Q: What does r2SCAN give for Ca$_3$Ni$_4$Ga$_4$ in I-43m, no. 217?
A: The ħω_p is 2.9 eV, the rms Fermi velocity is 0.38 ×10⁶ m/s, the electron–phonon coupling-weighted log-average phonon energy ħω_log is 16 meV, the Allen–Dynes root-mean-square phonon frequency ω$_2$ is 19 meV, the Eliashberg function moment 2∫ω α²F(ω) dω is 95 meV² and the phonon energy at 50% of the integrated e-ph coupling strength λ is 16 meV.

Q: What does r2SCAN with spin–orbit coupling give for electrons in In2TeS2 in I41md?
A: The maximum PF/τ at 600 K with a Seebeck coefficient of at least 100 μV/K in magnitude is 5.3 ×10¹⁰ W/(m K² s) and the maximum PF/τ at 900 K with a Seebeck coefficient of at least 100 μV/K in magnitude is 11 ×10¹⁰ W/(m K² s).